Compound	System	Theory	Remark	Computed energy gap (counting any defect levels) [eV]
O-deficient, Sr-doped monoclinic ZrO2 (P21/c), 6.25% of cation sites holding Sr and 3.12% of O sites empty for charge neutrality	clamped to the polar phase's (111) plane at +2% biaxial strain, in its own lowest orientation, one quasi-random Zr30Sr2O62 cell	PBEsol	not checked against measurements	3.37